CsKS (space group Pnma, No. 62), keeping the RbKS lattice by DFT-r2SCAN (remark: doubtful) -> hole effective mass mh* harmonically averaged over directions 1.571 m_e
manganese aluminum (space group Pm-3m, No. 221) by WC -> net spin moment 0.93 μ_B/atom
PbCd2SeTe2 (space group P3m1, No. 156), under 0.5 GPa by DFT-PBEsol -> calculated Eg^dir 0.416 eV
MnFe4Co15 (space group P4/mmm, No. 123) by PET-OMat-S (machine-learned potential) -> enthalpy of formation 0.02 eV atom⁻¹
NiGeF4 (space group C2/c, No. 15) by PET-OMat-S (machine-learned potential) -> wavenumber of the lowest-lying optical phonon at the Brillouin zone centre (negative if imaginary) -115.7 cm^-1
rock-salt InN (space group Fm-3m), -2.4% biaxial strain in the (001) plane by DFT (LDA) -> wavenumber of the lowest-lying optical phonon at the Brillouin zone centre (negative if imaginary) 164.6 cm^-1
ordered Sc4CNSe1.5S0.5 (space group C2/m, No. 12), -4.5% (001) biaxial strain, out-of-plane dimension fixed by SevenNet-l3i5 (machine-learned potential) -> energy relative to the unstrained structure 58.62 meV/atom, ⟨σ∥⟩ (tension positive) -14.53 GPa
In2ZrBr6 (space group R-3, No. 148) by DFT (LDA) (remark: doubtful) -> hole effective mass mh* harmonically averaged over directions 1.020 m_e